Simulation summary

Calculations on CoPtSi₄ (cobalt platinum silicide) (#166) with MACE-MPA-0 (machine-learned potential) yield a second-order elastic constant C44 of 44.00 GPa.
Calculations on nitrogen on the arsenic site (site 2 of 2) in Ga₇As₄Sb₃ (#146) (1 in 8) with PBE yield an energy of substitution of 1.31 eV.
Calculations on SnGeO₄ (#65) with PBEsol yield a unit-cell parameter a of 6.451 Å, a b-axis length of 6.562 Å and a c-axis length of 3.058 Å.
With GFN1-xTB (tight binding), we obtain for a neutral Si vacancy (next to 2 C) in Si3CGe2 (Cm) (30-atom cell) a density of states N(E) averaged over approximately EF ± 0.4 eV of 0.373 states/eV per atom.
With PBEsol, we obtain for the (101̄0) surface plane of PdNi intermetallic (#166) (4.6 Å film) a net magnetization of 0.58 μB per atom.
Calculations on As substituting for S (next to 3 Hf) in HfZrS2Se2 (P3m1) (1 in 8) with HSE06 (remark: doubtful) yield a total magnetic moment per cell of 0.000 μB and a highest spin moment of any atom of 0.000 μB.
With PBE, we obtain for lead on the aluminum site in AlBN₂ (#156) (1 in 9) an energy of substitution of 8.83 eV.
With PBEsol, we obtain for the (001) surface of Pb2P2S7 (C2) (14.6 Å film) an average nearest-neighbor distance of 2.175 Å, a height difference between the highest and lowest nuclei in the film of 13.51 Å and a smallest interatomic separation of 1.979 Å.
Calculations on CsRb₃Br₂I₂ (#107) with PBEsol yield a polycrystalline longitudinal sound velocity of 2.433 km s⁻¹, a polycrystalline transverse sound velocity of 1.360 km s⁻¹ and a θD from elastic constants of 133.2 K.
Calculations on the (10-10) surface of TaMo3N4 (P-3m1) (9.9 Å film) with PBEsol yield an average nearest-neighbor distance of 2.119 Å, a height difference between the highest and lowest nuclei in the film of 8.793 Å and a smallest interatomic separation of 2.073 Å.
Calculations on a (101̄0)-oriented film of GaN (gallium nitride) (about 14 Å thick, with Al for the outermost Ga) with PBEsol yield an ionization potential of 5.50 eV.
With r2SCAN, we obtain for a (111)-oriented film of In (about 10 Å thick, with Sr for the outermost In) a vacuum work function of 2.38 eV.
With rev-vdW-DF2, we obtain for a 2D sheet of Fe₂SSe (#99) (3 layers) (remark: doubtful) a vacuum work function of 4.57 eV.
Calculations on TaNbAs₃P (#8) with PBE yield a cell volume per atom of 17.8 Å³/atom.
With r2SCAN, we obtain for a neutral chlorine vacancy in a sheet of Cu₂WP₂Cl₂ (28-atom cell) a total magnetic moment per cell of 1 μB and a highest spin moment of any atom of 0.336 μB.
With PBEsol, we obtain for SnGe₂Se₃ (#156) a cell volume per atom of 23.2 Å³/atom.